Simulation summary

Within GGA-PBEsol, GeSiC2 in P-4m2 is found to have an elastic-constant Debye temperature TD of 880.3 K.

Within GGA-PBEsol, rhombohedral yttrium scandium aluminum nitride YScAl2N4 in R-3m is found to have an elastic-constant Debye temperature TD of 777.6 K.

RbLiSe in P4/nmm was studied in GGA-PBEsol, where its elastic-constant Debye temperature TD equals 221.2 K.

trigonal aluminum yttrium oxide AlYO3 in P3m1 was studied in GGA-PBEsol, where its elastic-constant Debye temperature TD equals 400.1 K.

Within GGA-PBE, tetragonal ruthenium cobalt silicide RuCoSi2 in P4/mmm is found to have an elastic-constant Debye temperature TD of 468.2 K.

Within GGA-PBEsol, trigonal scandium aluminum gallium nitride ScAlGaN3 in P3m1 is found to have an elastic-constant Debye temperature TD of 811.0 K.

trigonal TiSiC2 in P3m1 was studied in GGA-PBEsol, where its elastic-constant Debye temperature TD equals 686.0 K.

Within r²SCAN, hexagonal zirconium molybdenum nitride ZrMoN2 in P-6m2 is found to have an elastic-constant Debye temperature TD of 627.7 K.